Simulation summary

rev-vdW-DF2 predicts that SnMoS<sub>3</sub>Te (P3m1, No. 156) has a formation energy of -0.48 eV/atom.
DFT-r2SCAN predicts that Fr<sub>6</sub>Se<sub>2</sub>IBr (P-6m2, No. 187) (remark: without LO-TO splitting) has a top zone-centre optical mode of 140 cm⁻¹.
PET-OMAD-S (machine-learned potential) gives Ir3Si2Al (P4/mmm) a formation energy of -0.61 eV/atom.
DFT-HSE06 gives HgZn<sub>4</sub>STe<sub>4</sub> (R3m, No. 160) a calculated minimum direct band gap of 0.702 eV and a directional harmonic mean hole mass ⟨1/m<sub>h</sub>*⟩⁻¹ of 0.242 m_e.